formula  space group  system  method  result
BaBe2N2  #140  -  SCAN  calculated energy gap 1.57 eV
Y8Si  #164  -  DFT-r2SCAN  D_calc 4.27 g/cm³; energy above the convex hull of competing phases 145 meV/atom; atomisation energy per atom 4.27 eV per atom; N(E_F) 0.85 per eV per atom
CaMnTiN3  Cm  -  DFT-r2SCAN  D_calc 4.48 g/cm³; energy above the convex hull of competing phases 132 meV/atom; atomisation energy per atom 5.22 eV per atom; N(E_F) 0.26 per eV per atom
MgBeH4  Pnma  -  DFT-r2SCAN  bulk modulus B_0 37 GPa
Li3MnAl2NbO7  R3m  -  r2SCAN+U, by a search for non-collinear orders  net magnetisation with non-collinear spins allowed 0.00 μB per formula unit
GaTiAsO6  P21/c  -  r2SCAN+rVV10  net spin moment 0.00 μB per atom
Sc3Pt2In3  #189  (10-10) surface  DFT-r2SCAN  E_vac − E_F 4.01 eV
KFeTe2  #122  -  DFT-HSE06  calculated energy gap 1.29 eV
LiCuPO4  #62  -  DFT-HSE06  mean atomic volume 10.1 Å3/atom
Cs2Rb2HgS2  #166  -  DFT-HSE06  calculated energy gap 2.99 eV
TmFeRh2  #225  (331) surface  DFT-r2SCAN  E_vac − E_F 3.66 eV
GdMo16O44  #1  -  r2SCAN+U  D_calc 4.17 g/cm³; energy above the convex hull of competing phases 2 meV/atom
SiO2  I-43m  -  an optimally tuned hybrid (PBE-based)  calculated optimally tuned hybrid-functional separation between the lowest direct gap and the fundamental gap 0.20 eV; tuned amount of Fock exchange in the short range 39.6 %; mean-square spread of the Wannier orbital chosen for optimal tuning 1.24 Å²
Mg3O2(TeO3)  #186  -  r2SCAN+rVV10  net spin moment 0.00 μB per atom
CuBS2  #33  -  DFT-r2SCAN  net spin moment 0.00 μB per atom
Ba2TcO3  #71  -  DFT-r2SCAN  D_calc 6.51 g/cm³; energy above the convex hull of competing phases 116 meV/atom; atomisation energy per atom 5.45 eV per atom; N(E_F) 0.06 per eV per atom